First-principles data

normal Si-O bond in the near-interface region of SiO<sub>2</sub> on the polar faces of 4H-SiC, 1.7 Å into the amorphous SiO2 from interface 1, the Si face, (0001), of 4H-SiC against SiO2, total charge 0, reaction: among the atoms of Si-O + HF, a step that breaks F-H and forms Si-F and O-H; RPBE (remark: one path at one site in one model; a more direct path may be much lower; not checked against measurements); forward barrier: 0.92 eV; reverse barrier: 0.19 eV
NH<sub>3</sub>-assisted reaction of H2O with Si(SiH<sub>3</sub>)(OH)<sub>2</sub>-H (Si cluster model) that breaks the Si–H bond in aqueous solution, plus 3 explicit H2O, etchant conc. 1 M, proceeding associatively; ωB97M-V/SMD//B3LYP-D4 (remark: this method missed its lab check; the change with temperature is unreliable); Gibbs energy barrier at 80 °C (largest rise from the reactants or any minimum reached first): 80.1 kJ/mol; log10 of the Eyring rate per bond in s⁻¹ (80 °C, 1 mol/L of etchant): 1.0
monoclinic BiSbTe<sub>3</sub> (space group P2/m), Ba substituting for Bi (Ba<sub>Bi</sub>), ordered alloy, at the chemical-potential limit that minimizes the defect formation energy, μ_Ba = -4.34 eV and μ_Bi = -0.67 eV referenced to the elements; r2SCAN+rVV10 with HSE06 band edges + a hydrogenic model with r2SCAN's band mass (remark: an unsure finite-size correction; not checked against measurements); formation energy with Fermi level at valence band top (charge 0): 1.16 eV
vanadium interstitial in amorphous W<sub>39</sub>Si<sub>23</sub>N<sub>38</sub>, relaxed from the largest voids, site-averaged; r²SCAN (remark: a learned potential made the glass); Bader charge of V (at the easiest hop's saddle): 1.28 e; Bader volume of V (at the easiest hop's saddle): 10.8 Å³; magnetic moment of V (at the easiest hop's saddle): 1.60 μB; distance from V to its nearest atom (at the easiest hop's saddle): 1.94 Å